First-principles data

crystal & symmetry & system & theory & result \\
\hline
Mo3CoPt2Si3 & P3m1 & - & PET-OMat-S (machine-learned potential) & elastic stiffness c44 38.58 GPa \\
intermetallic MnFeAuAl & F$\bar{4}$3m & in the unit cell of MnFeNiAl & DFT (PBEsol) & compression modulus 361 GPa \\